Simulation summary

[optB88-vdW] orthorhombic AgCNS in Pnnm, W substituting for Ag, 1 in 8 (remark: doubtful): cell spin magnetic moment = 0.999 μ_B, largest local spin magnetic moment μ_spin = 0.421 μ_B